Relaxed structures from a DFT study of Be on Si's site next to Mg on Si's site in SiC (P63mc)

They can include metastable forms and reference structures, such as a clean host or a free molecule. Learned potentials proposed many of the starting structures, and made any amorphous part.

A periodic cell (BeC80MgSi78, charge -3, net moment 1 μB), relaxed in HSE06:
160
Lattice="-6.1558 10.6622 0 7.6948 -2.6655 -10.0772 -12.3116 -5.3311 0" pbc="T T T"
Si -6.155 -5.332 -10.052
Si 0.003 -5.327 -10.073
Si -6.158 -0.007 -10.065
Si -3.073 0 -10.074
Si -7.702 2.668 -10.064
C -6.151 -5.328 -8.167
C -3.067 -5.325 -8.204
C -7.703 -2.664 -8.202
C -4.606 -2.659 -8.203
C -1.534 -2.663 -8.189
C 1.542 -2.664 -8.187
C 4.617 -2.67 -8.199
C -9.236 -0.002 -8.19
C -6.163 -0.006 -8.179
C -3.073 0.002 -8.186
C 0 0.001 -8.191
C 3.074 0.002 -8.198
C -10.775 2.657 -8.203
C -7.702 2.663 -8.178
C -4.626 2.659 -8.185
C -1.535 2.664 -8.192
C 1.538 2.665 -8.192
C -6.15 5.336 -8.185
C -3.077 5.333 -8.192
C -0.001 5.33 -8.194
Si 0.004 -3.553 -7.553
Si -1.539 -0.887 -7.554
Si 1.54 -0.885 -7.553
Si -6.158 1.775 -7.551
Si -3.078 1.783 -7.562
Si -0.003 1.779 -7.561
Si 3.081 1.775 -7.558
Si -4.611 4.438 -7.561
Si -1.542 4.441 -7.566
Si 1.536 4.442 -7.559
Si -3.073 7.103 -7.554
Si -0.001 7.112 -7.559
Si -4.592 -6.228 -7.531
Si -3.08 -3.555 -7.55
Si -6.15 -3.529 -7.53
Si -7.7 -0.895 -7.545
Si -4.613 -0.888 -7.547
Si 4.609 -0.895 -7.526
Si -9.241 1.776 -7.545
Si -7.691 4.447 -7.547
C -7.832 -6.299 -5.698
C -9.233 -3.554 -5.665
C -3.075 -3.552 -5.667
C -6.147 -3.356 -5.722
C -10.774 -0.89 -5.663
C -7.714 -0.87 -5.655
C -4.595 -0.85 -5.666
C -1.546 -0.885 -5.661
C 1.507 -0.883 -5.659
C -12.31 1.779 -5.665
C -9.225 1.751 -5.655
C -6.155 1.775 -5.658
C -3.067 1.791 -5.663
C 0.001 1.778 -5.662
C -10.596 4.351 -5.722
C -7.649 4.445 -5.667
C -4.605 4.434 -5.663
C -1.531 4.445 -5.664
C -6.153 7.11 -5.661
C -3.089 7.079 -5.657
Si -10.751 2.681 -5.051
Mg -6.099 -5.299 -5.006
Si -10.765 -2.669 -5.042
Si -7.672 -2.656 -5.05
Si -1.55 -2.671 -5.039
Si -4.624 -2.646 -5.017
Si -12.308 0.01 -5.043
Si -9.231 0.001 -5.036
Si -6.154 -0.005 -5.039
Si -3.077 0.014 -5.036
Si -0.014 -0.001 -5.038
Si 3.078 -0.017 -5.048
Si -7.695 2.671 -5.039
Si -4.617 2.662 -5.042
Si -1.533 2.673 -5.041
Si -9.22 5.316 -5.017
Si -6.14 5.328 -5.038
Si -3.077 5.32 -5.041
Si -4.615 7.998 -5.043
Si -1.553 8.005 -5.048
C -4.611 -2.645 -3.163
C -9.213 5.326 -3.163
C -7.694 7.997 -3.154
C -4.614 7.999 -3.15
C -9.243 -5.328 -3.146
C -10.772 -2.665 -3.149
C -7.697 -2.666 -3.149
C -12.308 0.001 -3.149
C -9.235 -0.001 -3.147
C -6.162 -0.002 -3.148
C -3.069 0.009 -3.146
C -0.005 0.002 -3.147
C -13.852 2.656 -3.146
C -10.774 2.664 -3.15
C -7.698 2.661 -3.149
C -4.616 2.664 -3.149
C -1.535 2.67 -3.15
C -6.143 5.336 -3.149
C -3.074 5.325 -3.148
C -12.303 5.336 -2.855
Be -10.735 6.241 -2.559
Si -10.773 -4.446 -2.521
Si -7.695 -4.439 -2.489
Si -12.309 -1.774 -2.518
Si -9.221 -1.778 -2.523
Si -6.122 -1.808 -2.536
Si -3.11 -1.802 -2.539
Si -13.85 0.89 -2.52
Si -10.766 0.9 -2.523
Si -7.691 0.89 -2.525
Si -4.62 0.88 -2.525
Si -1.543 0.89 -2.516
Si -15.383 3.558 -2.521
Si -12.308 3.552 -2.49
Si -9.243 3.599 -2.537
Si -6.163 3.557 -2.528
Si -3.078 3.551 -2.517
Si -7.731 6.204 -2.54
Si -4.617 6.219 -2.524
Si -6.165 8.879 -2.526
C -10.779 -4.443 -0.624
C -12.313 -1.778 -0.624
C -9.233 -1.774 -0.627
C -6.157 -1.778 -0.627
C -13.854 0.882 -0.624
C -10.769 0.888 -0.627
C -7.693 0.889 -0.625
C -4.618 0.887 -0.627
C -1.542 0.891 -0.621
C -12.317 3.528 -0.588
C -3.078 3.55 -0.623
C -15.39 3.554 -0.619
C -9.236 3.553 -0.629
C -6.158 3.555 -0.63
C -13.875 6.228 -0.587
C -10.785 6.212 -0.597
C -7.698 6.218 -0.632
C -4.619 6.22 -0.629
C -9.236 8.882 -0.633
C -6.158 8.882 -0.631
Si -10.769 -2.663 0
Si -12.307 0.002 0.001
Si -9.232 0.001 -0.002
Si -6.155 -0.009 -0.004
Si -3.08 -0.012 -0.004
Si -0.005 -0.004 -0.001
Si -7.703 2.67 -0.008
Si -4.621 2.663 -0.001
Si -12.297 5.339 -0.024
Si -9.265 5.344 -0.03
Si -6.166 5.334 -0.008
Si -3.083 5.329 0
Si -10.776 7.963 -0.029
Si -7.704 7.991 -0.013
Si -4.62 7.996 -0.002

A periodic cell (BeC80MgSi78, charge -2), relaxed in HSE06:
160
Lattice="-6.1558 10.6622 0 7.6948 -2.6655 -10.0772 -12.3116 -5.3311 0" pbc="T T T"
Si -1.51 -2.678 -10.074
Si -7.659 -2.574 -10.069
Si -3.088 -0.063 -10.064
Be -6.264 0.186 -9.948
C -6.155 -5.322 -8.192
C -3.078 -5.325 -8.187
C -4.612 -2.655 -8.189
C -1.53 -2.666 -8.185
C 1.54 -2.665 -8.194
C 4.613 -2.661 -8.191
C -7.682 -2.642 -8.188
C -9.239 0.008 -8.189
C -3.08 -0.005 -8.181
C -0.001 0.002 -8.191
C 3.081 0.011 -8.193
C -10.78 2.67 -8.189
C -7.7 2.671 -8.187
C -1.539 2.661 -8.185
C 1.546 2.669 -8.19
C -6.153 5.326 -8.188
C -3.082 5.322 -8.19
C -0.005 5.329 -8.19
C -6.171 0.018 -8.145
C -4.622 2.647 -8.007
Si -4.617 -6.215 -7.561
Si 0.003 -3.566 -7.56
Si -6.149 -3.544 -7.559
Si -3.076 -3.548 -7.559
Si -7.674 -0.852 -7.558
Si -4.652 -0.86 -7.568
Si -1.544 -0.888 -7.555
Si 1.539 -0.887 -7.566
Si 4.619 -0.882 -7.564
Si -9.227 1.783 -7.566
Si -0.001 1.783 -7.561
Si 3.089 1.792 -7.564
Si -7.689 4.435 -7.563
Si -1.547 4.436 -7.562
Si 1.544 4.45 -7.565
Si -3.083 7.096 -7.571
Si -0.003 7.107 -7.566
Si -6.152 1.768 -7.532
Si -3.097 1.782 -7.538
Si -4.619 4.41 -7.547
C -7.695 -6.215 -5.674
C -9.229 -3.553 -5.671
C -6.153 -3.56 -5.658
C -3.078 -3.555 -5.664
C -10.77 -0.889 -5.669
C -7.701 -0.892 -5.656
C -4.614 -0.888 -5.658
C -1.537 -0.892 -5.659
C 1.536 -0.889 -5.674
C -12.315 1.776 -5.675
C -9.232 1.774 -5.668
C 0.006 1.777 -5.662
C -10.774 4.441 -5.665
C -7.691 4.442 -5.662
C -1.54 4.441 -5.662
C -6.157 7.108 -5.663
C -3.086 7.107 -5.68
C -6.174 1.776 -5.618
C -3.057 1.764 -5.632
C -4.615 4.46 -5.639
Si -10.768 2.658 -5.055
Si 0.004 5.329 -5.051
Si -1.553 7.998 -5.068
Si -6.157 -5.341 -5.019
Si -10.766 -2.665 -5.041
Si -7.692 -2.661 -5.04
Si -4.616 -2.66 -5.039
Si -1.54 -2.669 -5.037
Si -9.228 -0.003 -5.043
Si -6.159 0 -5.034
Si -3.078 -0.005 -5.029
Si 0 -0.001 -5.039
Si 3.074 -0.001 -5.044
Si -7.696 2.664 -5.028
Si -4.617 2.665 -5.049
Si -1.535 2.662 -5.031
Si -9.228 5.327 -5.043
Si -6.153 5.332 -5.032
Si -3.079 5.336 -5.038
Si -4.619 7.997 -5.041
C -9.247 -5.338 -3.174
C -10.767 -2.665 -3.15
C -7.689 -2.668 -3.164
C -4.62 -2.672 -3.16
C -12.296 0 -3.167
C -9.222 -0.007 -3.154
C -0.005 0.001 -3.151
C -10.763 2.647 -3.178
C -13.883 2.657 -3.204
C -9.228 5.32 -3.165
C -4.622 7.998 -3.157
C -6.15 -0.006 -3.14
C -3.078 -0.005 -3.14
C -7.698 2.667 -3.137
C -4.609 2.671 -3.143
C -1.531 2.672 -3.142
C -12.32 5.304 -3.111
C -6.153 5.334 -3.143
C -3.067 5.341 -3.148
C -7.7 7.992 -3.147
Si -10.773 -4.446 -2.511
Si -7.729 -4.442 -2.499
Si -12.303 -1.771 -2.518
Si -9.221 -1.784 -2.514
Si -6.155 -1.789 -2.516
Si -3.086 -1.784 -2.509
Si -13.828 0.907 -2.547
Si -10.754 0.878 -2.527
Si -7.687 0.885 -2.518
Si -4.614 0.892 -2.518
Si -1.542 0.891 -2.516
Si -12.335 3.47 -2.547
Si -15.395 3.558 -2.489
Si -9.243 3.552 -2.522
Si -6.153 3.557 -2.518
Si -3.07 3.569 -2.518
Si -10.757 6.212 -2.499
Si -7.697 6.213 -2.511
Si -4.61 6.23 -2.518
Si -6.161 8.884 -2.514
C -13.745 0.928 -0.68
C -12.432 3.1 -0.709
C -14.026 6.297 -0.692
C -10.644 6.264 -0.681
C -10.825 -4.429 -0.621
C -12.307 -1.762 -0.624
C -9.235 -1.76 -0.621
C -6.156 -1.783 -0.624
C -10.721 0.845 -0.631
C -7.68 0.89 -0.623
C -4.612 0.908 -0.622
C -1.556 0.909 -0.622
C -9.258 3.547 -0.627
C -15.433 3.584 -0.634
C -6.156 3.563 -0.622
C -3.057 3.61 -0.622
C -7.665 6.212 -0.618
C -4.6 6.244 -0.624
C -9.238 8.903 -0.618
C -6.179 8.891 -0.622
Si -10.77 -2.662 -0.003
Si -7.709 -2.692 -0.014
Si -13.845 -2.644 -0.003
Si -12.273 0.018 0
Si -6.147 -0.006 -0.006
Si -3.081 0.009 -0.003
Si -0.022 0.009 -0.004
Si -16.914 2.704 -0.008
Si -7.702 2.668 -0.003
Si -4.609 2.692 -0.002
Mg -12.38 5.246 -0.012
Si -15.415 5.336 -0.02
Si -9.236 5.341 -0.008
Si -6.134 5.344 -0.001
Si -10.771 7.965 -0.012
Si -7.704 7.995 -0.005

A periodic cell (BeC80MgSi78, charge -1, net moment 1 μB), relaxed in HSE06:
160
Lattice="-6.1558 10.6622 0 7.6948 -2.6655 -10.0772 -12.3116 -5.3311 0" pbc="T T T"
Si -6.156 0.001 -10.075
Si -4.614 2.671 -10.076
Si 4.616 2.665 -10.076
Si 0.011 5.298 -10.058
Si 3.064 5.326 -10.051
Si 1.539 7.964 -10.067
C -6.155 -5.333 -8.192
C -3.079 -5.335 -8.2
C -7.692 -2.667 -8.185
C -4.625 -2.661 -8.204
C -1.54 -2.666 -8.197
C 1.539 -2.666 -8.19
C 4.623 -2.667 -8.192
C -9.215 -0.011 -8.156
C -6.154 0.001 -8.185
C -3.076 0 -8.191
C -0.001 0.003 -8.191
C 3.082 -0.001 -8.189
C -10.771 2.676 -8.168
C -7.696 2.667 -8.187
C -4.618 2.665 -8.187
C -1.55 2.666 -8.19
C 1.549 2.664 -8.182
C -6.157 5.33 -8.191
C -3.081 5.327 -8.189
C -0.016 5.325 -8.152
Si -4.618 -6.22 -7.558
Si -6.159 -3.557 -7.564
Si -3.09 -3.555 -7.594
Si -0.001 -3.558 -7.561
Si -4.616 -0.886 -7.562
Si -1.538 -0.889 -7.561
Si 1.54 -0.884 -7.564
Si 4.619 -0.892 -7.561
Si -9.234 1.774 -7.552
Si -6.157 1.779 -7.556
Si -3.075 1.778 -7.556
Si -0.001 1.79 -7.569
Si 3.076 1.777 -7.556
Si -7.694 4.444 -7.557
Si -4.618 4.442 -7.553
Si 1.538 4.441 -7.552
Si -3.07 7.104 -7.573
Si 0.005 7.103 -7.552
Si -7.689 -0.892 -7.544
Si -1.542 4.437 -7.546
C -7.695 -6.22 -5.664
C -9.236 -3.557 -5.659
C -6.168 -3.555 -5.669
C -3.118 -3.558 -5.72
C -10.769 -0.887 -5.654
C -7.69 -0.89 -5.651
C -4.622 -0.887 -5.667
C -1.544 -0.901 -5.665
C 1.538 -0.887 -5.672
C -12.305 1.781 -5.654
C -9.229 1.783 -5.655
C -6.157 1.782 -5.66
C -3.079 1.77 -5.659
C -0.003 1.787 -5.687
C -10.777 4.449 -5.665
C -4.618 4.442 -5.663
C -1.542 4.439 -5.652
C -7.694 4.453 -5.663
C -6.162 7.104 -5.667
C -3.06 7.098 -5.681
Si -4.636 -2.664 -5.051
Si -1.577 -2.701 -5.077
Si -9.233 5.353 -5.065
Si -4.611 7.993 -5.084
Si -6.158 -5.328 -5.039
Si -7.703 -2.666 -5.036
Si -12.31 0 -5.038
Si -9.232 0.004 -5.036
Si -6.157 0.005 -5.035
Si -3.077 -0.009 -5.036
Si -0.005 0.012 -5.043
Si 3.075 -0.003 -5.039
Si -13.843 2.666 -5.039
Si -10.765 2.676 -5.038
Si -7.693 2.678 -5.035
Si -4.614 2.666 -5.032
Si -1.538 2.661 -5.037
Si 1.533 2.664 -5.039
Si -6.155 5.333 -4.994
Si -3.078 5.324 -5.036
C -8.001 7.726 -3.251
C -4.683 -2.654 -3.161
C -0.006 0.097 -3.218
C -9.309 5.373 -3.205
C -4.401 7.865 -3.24
C -9.237 -5.333 -3.15
C -10.769 -2.657 -3.15
C -7.714 -2.661 -3.148
C -12.298 0.01 -3.147
C -9.227 0.013 -3.147
C -6.161 0.011 -3.147
C -3.076 -0.023 -3.148
C -13.818 2.667 -3.149
C -10.748 2.698 -3.148
C -7.683 2.684 -3.148
C -4.609 2.653 -3.145
C -1.542 2.669 -3.149
C -12.324 5.34 -3.149
C -6.131 5.315 -3.141
C -3.05 5.319 -3.149
Si -10.797 -4.453 -2.53
Si -7.708 -4.436 -2.515
Si -12.31 -1.778 -2.523
Si -9.244 -1.768 -2.52
Si -6.19 -1.762 -2.517
Si -3.131 -1.811 -2.513
Si -13.84 0.889 -2.517
Si -10.759 0.905 -2.519
Si -7.692 0.908 -2.518
Si -4.61 0.883 -2.516
Si -1.524 0.875 -2.529
Si -3.074 3.543 -2.517
Si -15.355 3.562 -2.505
Si -12.293 3.568 -2.515
Si -9.19 3.598 -2.506
Si -6.142 3.581 -2.517
Si -4.625 6.161 -2.502
Si -10.792 6.253 -2.514
Mg -6.234 8.774 -2.507
Be -7.515 6.239 -2.404
C -10.779 -4.451 -0.629
C -12.311 -1.777 -0.628
C -9.237 -1.775 -0.626
C -6.162 -1.774 -0.623
C -13.85 0.891 -0.625
C -10.77 0.896 -0.626
C -7.693 0.894 -0.625
C -4.612 0.885 -0.622
C -1.532 0.879 -0.628
C -15.389 3.551 -0.616
C -12.309 3.558 -0.622
C -9.227 3.566 -0.624
C -6.148 3.552 -0.619
C -3.073 3.551 -0.622
C -13.854 6.22 -0.622
C -10.775 6.225 -0.626
C -7.685 6.213 -0.595
C -4.61 6.213 -0.614
C -9.234 8.875 -0.621
C -6.156 8.859 -0.453
Si -10.776 -2.677 -0.011
Si -7.698 -2.664 -0.001
Si -12.313 0.003 -0.011
Si -9.231 0.003 -0.007
Si -6.155 0.003 -0.002
Si -3.068 -0.01 -0.008
Si -10.765 2.675 -0.004
Si -7.687 2.675 -0.003
Si -4.616 2.666 -0.002
Si -1.536 2.655 -0.007
Si -15.397 5.33 -0.001
Si -6.174 5.341 -0.004
Si -9.204 5.357 -0.013
Si -10.771 7.996 0

A periodic cell (BeC80MgSi78, net moment 2 μB), relaxed in HSE06:
160
Lattice="-6.1558 10.6622 0 7.6948 -2.6655 -10.0772 -12.3116 -5.3311 0" pbc="T T T"
Si -4.617 -7.969 -10.058
Si -9.201 -0.023 -10.058
Si -6.146 0 -10.076
Si -7.693 2.668 -10.073
Si -4.613 2.669 -10.075
Si -0.038 5.278 -10.068
C -6.157 -5.33 -8.191
C -3.078 -5.333 -8.198
C -7.695 -2.666 -8.187
C -4.625 -2.661 -8.202
C -1.539 -2.667 -8.195
C 1.539 -2.667 -8.189
C 4.621 -2.667 -8.191
C -9.224 -0.004 -8.167
C -6.154 0.001 -8.187
C -3.076 -0.001 -8.189
C 0 -0.001 -8.187
C 3.081 -0.002 -8.188
C -10.771 2.676 -8.168
C -7.694 2.667 -8.186
C -4.617 2.665 -8.187
C -1.546 2.663 -8.189
C 1.546 2.661 -8.181
C -6.156 5.33 -8.19
C -3.08 5.327 -8.19
C -0.005 5.332 -8.165
Si -4.618 -6.209 -7.557
Si -6.159 -3.553 -7.563
Si -3.089 -3.552 -7.59
Si -0.001 -3.559 -7.56
Si -4.615 -0.887 -7.561
Si -1.539 -0.892 -7.56
Si 1.541 -0.888 -7.563
Si 4.617 -0.89 -7.559
Si -9.229 1.78 -7.551
Si -6.154 1.779 -7.555
Si -3.076 1.776 -7.556
Si -0.001 1.781 -7.566
Si 3.077 1.775 -7.556
Si -7.692 4.446 -7.556
Si -4.618 4.441 -7.553
Si -1.545 4.433 -7.553
Si 1.539 4.436 -7.554
Si -3.073 7.103 -7.57
Si 0.001 7.108 -7.552
Si -7.685 -0.894 -7.549
C -7.695 -6.222 -5.663
C -9.236 -3.558 -5.66
C -6.169 -3.555 -5.669
C -3.117 -3.56 -5.714
C -10.77 -0.889 -5.658
C -7.694 -0.889 -5.657
C -4.621 -0.888 -5.665
C -1.544 -0.905 -5.66
C 1.541 -0.893 -5.668
C -12.304 1.779 -5.657
C -9.23 1.781 -5.659
C -6.157 1.781 -5.661
C -3.079 1.769 -5.659
C -0.001 1.778 -5.672
C -10.779 4.445 -5.666
C -4.617 4.441 -5.664
C -1.536 4.437 -5.658
C -7.694 4.451 -5.663
C -6.161 7.102 -5.664
C -3.059 7.096 -5.68
Si -4.637 -2.665 -5.051
Si -1.576 -2.705 -5.076
Si -0.003 -0.008 -5.055
Si -9.231 5.348 -5.068
Si -4.609 7.986 -5.08
Si -6.159 -5.328 -5.039
Si -7.703 -2.666 -5.038
Si -12.309 -0.001 -5.038
Si -9.232 0.003 -5.037
Si -6.157 0.005 -5.037
Si -3.08 -0.009 -5.036
Si 3.078 -0.003 -5.039
Si -13.843 2.665 -5.04
Si -10.765 2.673 -5.038
Si -7.692 2.676 -5.035
Si -4.615 2.665 -5.033
Si -1.54 2.658 -5.039
Si 1.537 2.663 -5.039
Si -6.155 5.33 -4.997
Si -3.077 5.322 -5.04
C -10.769 -2.656 -3.15
C -4.683 -2.657 -3.161
C -0.002 0.123 -3.197
C -13.817 2.665 -3.151
C -9.326 5.348 -3.208
C -3.049 5.317 -3.152
C -7.997 7.74 -3.245
C -4.416 7.878 -3.228
C -9.233 -5.333 -3.148
C -7.713 -2.662 -3.149
C -12.299 0.007 -3.149
C -9.228 0.011 -3.149
C -6.163 0.009 -3.149
C -3.08 -0.02 -3.146
C -10.751 2.692 -3.15
C -7.684 2.679 -3.149
C -4.611 2.653 -3.145
C -1.54 2.668 -3.15
C -12.323 5.337 -3.15
C -6.136 5.314 -3.142
Si -10.768 -4.44 -2.516
Si -7.702 -4.435 -2.515
Si -12.31 -1.776 -2.52
Si -9.239 -1.766 -2.519
Si -6.19 -1.762 -2.517
Si -3.138 -1.808 -2.517
Si -13.84 0.888 -2.519
Si -10.76 0.901 -2.518
Si -7.693 0.905 -2.518
Si -4.618 0.884 -2.516
Si -1.551 0.884 -2.513
Si -3.079 3.543 -2.517
Si -15.351 3.56 -2.512
Si -12.292 3.566 -2.515
Si -9.192 3.584 -2.505
Si -6.145 3.579 -2.517
Si -4.624 6.159 -2.511
Si -10.794 6.251 -2.512
Mg -6.246 8.73 -2.528
Be -7.519 6.234 -2.411
C -10.771 -4.442 -0.623
C -12.312 -1.776 -0.626
C -9.235 -1.773 -0.626
C -6.164 -1.774 -0.624
C -13.85 0.891 -0.627
C -10.77 0.894 -0.626
C -7.693 0.894 -0.625
C -4.615 0.886 -0.621
C -1.541 0.889 -0.621
C -15.381 3.555 -0.621
C -12.306 3.558 -0.623
C -9.227 3.561 -0.623
C -6.15 3.552 -0.619
C -3.077 3.552 -0.623
C -13.852 6.221 -0.622
C -10.774 6.223 -0.625
C -7.688 6.208 -0.603
C -4.612 6.212 -0.619
C -9.243 8.88 -0.625
C -6.158 8.882 -0.39
Si -10.772 -2.662 -0.006
Si -7.698 -2.664 0.001
Si -12.312 0.005 -0.009
Si -9.231 0.005 -0.005
Si -6.157 0.002 -0.001
Si -3.079 -0.006 -0.001
Si -10.764 2.672 -0.002
Si -7.688 2.672 -0.001
Si -4.619 2.666 0
Si -1.54 2.669 -0.002
Si -9.209 5.347 -0.015
Si -6.175 5.336 -0.003
Si -3.076 5.328 0
Si -10.781 7.994 0

A periodic cell (BeC80MgSi78, charge -1, net moment 1 μB), relaxed in HSE06:
160
Lattice="-6.1558 10.6622 0 7.6948 -2.6655 -10.0772 -12.3116 -5.3311 0" pbc="T T T"
Si -4.62 -7.966 -10.066
Si -9.198 -0.03 -10.069
Si -0.039 5.274 -10.071
C -6.156 -5.331 -8.193
C -3.077 -5.334 -8.202
C -7.693 -2.669 -8.19
C -4.623 -2.662 -8.206
C -1.536 -2.668 -8.196
C 1.541 -2.669 -8.19
C 4.622 -2.668 -8.195
C -9.223 -0.006 -8.17
C -6.153 -0.001 -8.192
C -3.074 -0.002 -8.192
C 0.001 -0.002 -8.188
C 3.079 -0.005 -8.188
C -10.771 2.675 -8.171
C -7.694 2.666 -8.192
C -4.616 2.663 -8.192
C -1.545 2.662 -8.193
C 1.548 2.66 -8.187
C -6.155 5.329 -8.193
C -3.08 5.326 -8.195
C -0.005 5.331 -8.167
Si -4.617 -6.21 -7.559
Si -6.159 -3.555 -7.566
Si -3.087 -3.553 -7.593
Si 0.004 -3.559 -7.553
Si -7.685 -0.896 -7.552
Si -4.614 -0.888 -7.565
Si -1.536 -0.892 -7.556
Si 4.616 -0.892 -7.559
Si -9.229 1.778 -7.556
Si -6.154 1.778 -7.56
Si -3.075 1.775 -7.558
Si 0.001 1.781 -7.565
Si 3.077 1.773 -7.557
Si -7.691 4.444 -7.559
Si -4.617 4.44 -7.554
Si -1.545 4.432 -7.553
Si 1.54 4.434 -7.557
Si -3.072 7.101 -7.564
Si 0.001 7.108 -7.554
Si 1.539 -0.893 -7.55
C -7.696 -6.224 -5.664
C -9.237 -3.561 -5.662
C -6.169 -3.556 -5.671
C -3.117 -3.56 -5.718
C -10.768 -0.89 -5.662
C -7.693 -0.891 -5.659
C -4.622 -0.889 -5.669
C -1.544 -0.906 -5.658
C 1.536 -0.899 -5.658
C -12.302 1.779 -5.66
C -9.228 1.78 -5.662
C -6.156 1.78 -5.665
C -3.077 1.768 -5.662
C -0.002 1.776 -5.679
C -10.777 4.446 -5.669
C -7.693 4.45 -5.667
C -4.615 4.439 -5.667
C -1.535 4.436 -5.663
C -6.157 7.101 -5.662
C -3.062 7.095 -5.685
Si -4.637 -2.665 -5.053
Si -1.571 -2.709 -5.074
Si -9.23 5.35 -5.068
Si -6.162 -5.331 -5.041
Si -7.705 -2.67 -5.04
Si -9.232 0.002 -5.04
Si -6.157 0.004 -5.04
Si -3.078 -0.01 -5.037
Si -0.005 -0.003 -5.024
Si 3.07 -0.01 -5.035
Si -10.764 2.673 -5.04
Si -7.691 2.677 -5.038
Si -4.612 2.666 -5.034
Si -1.536 2.659 -5.038
Si 1.534 2.66 -5.041
Si -6.153 5.332 -4.994
Si -3.073 5.324 -5.036
Si 0.004 5.33 -5.041
Si -4.601 7.976 -5.022
Si -1.535 7.99 -5.038
C -10.769 -2.658 -3.152
C -7.717 -2.665 -3.152
C -4.688 -2.655 -3.164
C -12.295 0.007 -3.153
C -9.226 0.011 -3.152
C -6.164 0.009 -3.151
C -0.027 0.105 -3.182
C -13.814 2.666 -3.151
C -10.744 2.696 -3.152
C -7.68 2.682 -3.151
C -1.547 2.672 -3.151
C -12.324 5.336 -3.152
C -3.045 5.301 -3.151
C -9.31 5.368 -3.208
C -8.008 7.729 -3.243
C -4.475 7.891 -3.192
C -9.243 -5.342 -3.148
C -3.081 -0.018 -3.148
C -4.609 2.65 -3.148
C -6.123 5.314 -3.144
Si -10.798 -4.454 -2.533
Si -7.714 -4.446 -2.521
Si -12.312 -1.778 -2.528
Si -9.244 -1.77 -2.524
Si -6.195 -1.764 -2.521
Si -3.138 -1.806 -2.523
Si -13.843 0.886 -2.529
Si -10.758 0.903 -2.523
Si -7.692 0.908 -2.521
Si -4.615 0.884 -2.52
Si -1.534 0.892 -2.531
Si -15.386 3.523 -2.535
Si -3.072 3.547 -2.525
Si -12.296 3.561 -2.523
Si -9.187 3.594 -2.511
Si -6.137 3.584 -2.523
Si -4.598 6.191 -2.54
Si -10.794 6.251 -2.519
Mg -6.218 8.763 -2.543
Be -7.508 6.235 -2.417
C -10.773 -4.444 -0.63
C -12.312 -1.777 -0.631
C -9.235 -1.774 -0.629
C -6.165 -1.775 -0.627
C -13.848 0.888 -0.631
C -10.768 0.894 -0.629
C -7.693 0.893 -0.627
C -4.616 0.884 -0.624
C -1.542 0.891 -0.628
C -3.077 3.55 -0.625
C -15.381 3.55 -0.628
C -12.304 3.557 -0.627
C -9.224 3.562 -0.626
C -6.148 3.55 -0.622
C -13.853 6.219 -0.626
C -10.774 6.223 -0.63
C -7.684 6.207 -0.603
C -4.606 6.208 -0.627
C -9.243 8.879 -0.629
C -6.16 8.878 -0.365
Si -10.773 -2.667 -0.013
Si -7.699 -2.666 -0.002
Si -12.313 0.004 -0.015
Si -9.229 0.004 -0.006
Si -6.156 0.002 0
Si -3.076 -0.005 -0.006
Si -13.844 2.664 -0.007
Si -10.763 2.673 -0.006
Si -7.685 2.672 -0.002
Si -4.618 2.665 -0.002
Si -1.541 2.666 -0.007
Si -15.391 5.326 -0.007
Si -12.308 5.333 -0.004
Si -9.206 5.348 -0.018
Si -6.167 5.338 -0.012
Si -3.078 5.327 -0.007
Si -10.781 7.994 -0.003
